Computed values

Calculations on ordered TaTeSe₁.₅S₁.₅ [C2, #5] (superlattice, 2/2 stacking) with DFT-r2SCAN yield a mean density of states in a window of roughly ±0.4 eV centred on EF of 0.294 states/eV per atom. Calculations on MoP [P63/mmc] with r2SCAN-L yield a mean density of states in a window of roughly ±0.4 eV centred on EF of 0.440 states/eV per atom.